Calculated properties

At the B2GP-PLYP-D3(BJ)//ωB97X-D3(BJ) level, the gas-phase dissociation TaCl2(NMe2) → TaCl(NMe2) + Cl (remark: not checked against measurements; a ground state's spin is unsure) shows a dissociation energy at 0 K of 4.93 eV.
At the PBE0-D3(BJ) level, gaseous PCl4 shows a shortest P-Cl bond length (center to ligand) of 2.015 Å, a longest P–Cl distance from central atom to ligand of 2.143 Å, a q_IAO of the central P of 0.95 e and a q(P) of the central atom from Bader analysis of 1.90 e.
According to rev-vdW-DF2, the band of the symmetric Si-C stretch of CH3 bonded to Si (one mode per cell) at the reacting site after the step C-H* + SiMe3(NMe2) → C-SiMe3* + HNMe2 on diamond(111), with one H on each top C atom (0.9 nm² cell) (remark: the product may have lower forms) has a ⟨d⟩ of the stretching bonds of 1.910 Å.
According to r²SCAN+rVV10, perovskite SrTiO3 with 3 Ba for Sr in 4 formula units (lowest arrangement found, (110) film at -2% biaxial strain, space group Pmm2) (remark: not checked against measurements; for one orientation of the dopants) has an effective coordination number of Sr of 11.7, a greatest distance of any Sr atom from its ideal site of 0.12 Å, an average bond length dav of Ti of 1.948 Å, a min. Ti bond length of 1.873 Å, an effective coordination number of Ti of 5.6 and a greatest distance of any Ti atom from its ideal site of 0.15 Å.